isolated Au adatom at the B-type step (triangular microfacet) on Os(0001)
functional: transition-state theory on r²SCAN+rVV10
remark: this method missed its lab check on barriers
rate per path of hopping on the terrace (25 °C): 3.2e+09 s⁻¹
rate per path of hopping on the terrace (100 °C): 1e+10 s⁻¹
rate per path of hopping on the terrace (250 °C): 4e+10 s⁻¹